Calculated properties

r2SCAN, intrinsic part, bands filled at 300 K run on orthorhombic TaNb4C5 (space group Immm, orthorhombic) (remark: two meshes differ by 27) finished: unconventional spin Hall conductivity (r²SCAN, spin polarisation along the spin flow) = 54 ħ/e S/cm
r2SCAN, intrinsic part, bands filled at 300 K run on tetragonal ScTa4C4 (space group I4/m, tetragonal) finished: unconventional spin Hall conductivity (r²SCAN, spin polarisation along the spin flow) = 302 ħ/e S/cm, spin Hall conductivity (r2SCAN) = -538 ħ/e S/cm
r2SCAN, intrinsic part, bands filled at 300 K run on monoclinic Th3Bi2As (space group C2/m, monoclinic) finished: unconventional spin Hall conductivity (r²SCAN, spin polarisation along the spin flow) = 62 ħ/e S/cm, spin Hall conductivity (r2SCAN) = -59 ħ/e S/cm
r2SCAN, intrinsic part, bands filled at 300 K run on perovskite CaNbO3 finished: unconventional spin Hall conductivity (r²SCAN, spin polarisation along the spin flow) = 35 ħ/e S/cm, spin Hall conductivity (r2SCAN) = 7 ħ/e S/cm
r2SCAN, intrinsic part, bands filled at 300 K run on Cu2GeTe2S (space group Imm2) finished: unconventional spin Hall conductivity (r²SCAN, spin polarisation along the spin flow) = 115 ħ/e S/cm, spin Hall conductivity (r2SCAN) = -28 ħ/e S/cm
r2SCAN, intrinsic part, bands filled at 300 K run on tetragonal RhTh3Te2 (space group P4/mmm, tetragonal) (remark: without its moments) finished: unconventional spin Hall conductivity (r²SCAN, spin polarisation along the spin flow) = 21 ħ/e S/cm, spin Hall conductivity (r2SCAN) = -400 ħ/e S/cm
r2SCAN, intrinsic part, bands filled at 300 K run on monoclinic BaBiO3 (space group C2/m) finished: unconventional spin Hall conductivity (r²SCAN, spin polarisation along the spin flow) = 1 ħ/e S/cm, spin Hall conductivity (r2SCAN) = -3 ħ/e S/cm
r2SCAN, intrinsic part, bands filled at 300 K run on NaSn3Te4 (space group Cmmm) finished: unconventional spin Hall conductivity (r²SCAN, spin polarisation along the spin flow) = 169 ħ/e S/cm, spin Hall conductivity (r2SCAN) = 151 ħ/e S/cm
r2SCAN, intrinsic part, bands filled at 300 K run on rhombohedral Ge5Te6 (space group R-3m, rhombohedral) finished: unconventional spin Hall conductivity (r²SCAN, spin polarisation along the spin flow) = 195 ħ/e S/cm, spin Hall conductivity (r2SCAN) = 273 ħ/e S/cm
r2SCAN, intrinsic part, bands filled at 300 K run on trigonal Hf2NbC3 (space group P-3m1, trigonal) finished: unconventional spin Hall conductivity (r²SCAN, spin polarisation along the spin flow) = 23 ħ/e S/cm, spin Hall conductivity (r2SCAN) = -108 ħ/e S/cm
r2SCAN, intrinsic part, bands filled at 300 K run on Hf2TlC MAX phase finished: unconventional spin Hall conductivity (r²SCAN, spin polarisation along the spin flow) = 232 ħ/e S/cm, spin Hall conductivity (r2SCAN) = -465 ħ/e S/cm
r2SCAN, intrinsic part, bands filled at 300 K run on kappa-phase Hf9Mo4Co finished: unconventional spin Hall conductivity (r²SCAN, spin polarisation along the spin flow) = 333 ħ/e S/cm, spin Hall conductivity (r2SCAN) = -182 ħ/e S/cm
r2SCAN, intrinsic part, bands filled at 300 K run on tetragonal SrRu2Zn2B (space group P4/mmm, tetragonal) (remark: without its moments) finished: unconventional spin Hall conductivity (r²SCAN, spin polarisation along the spin flow) = 235 ħ/e S/cm, spin Hall conductivity (r2SCAN) = 210 ħ/e S/cm
r2SCAN, intrinsic part, bands filled at 300 K run on monoclinic PdAu4 (space group C2/m, monoclinic) finished: unconventional spin Hall conductivity (r²SCAN, spin polarisation along the spin flow) = 51 ħ/e S/cm, spin Hall conductivity (r2SCAN) = 433 ħ/e S/cm
r2SCAN, intrinsic part, bands filled at 300 K run on orthorhombic Ir3Ge2 (space group Cmcm, orthorhombic) finished: unconventional spin Hall conductivity (r²SCAN, spin polarisation along the spin flow) = 221 ħ/e S/cm, spin Hall conductivity (r2SCAN) = 142 ħ/e S/cm
r2SCAN, intrinsic part, bands filled at 300 K run on monoclinic BiTeS3 (space group P21/m, monoclinic) finished: unconventional spin Hall conductivity (r²SCAN, spin polarisation along the spin flow) = 165 ħ/e S/cm, spin Hall conductivity (r2SCAN) = 11 ħ/e S/cm
r2SCAN, intrinsic part, bands filled at 300 K run on Hf4S (space group P2/c) finished: unconventional spin Hall conductivity (r²SCAN, spin polarisation along the spin flow) = 84 ħ/e S/cm, spin Hall conductivity (r2SCAN) = -116 ħ/e S/cm
r2SCAN, intrinsic part, bands filled at 300 K run on orthorhombic Hf2AlSi2 (space group Immm, orthorhombic) finished: unconventional spin Hall conductivity (r²SCAN, spin polarisation along the spin flow) = 441 ħ/e S/cm, spin Hall conductivity (r2SCAN) = -640 ħ/e S/cm
r2SCAN, intrinsic part, bands filled at 300 K run on tetragonal Zn2TlSb2 (space group I4cm, tetragonal) (remark: two meshes differ by 43) finished: unconventional spin Hall conductivity (r²SCAN, spin polarisation along the spin flow) = 64 ħ/e S/cm
r2SCAN, intrinsic part, bands filled at 300 K run on orthorhombic Ba5Zn6 (space group Cmmm, orthorhombic) finished: unconventional spin Hall conductivity (r²SCAN, spin polarisation along the spin flow) = 200 ħ/e S/cm, spin Hall conductivity (r2SCAN) = 269 ħ/e S/cm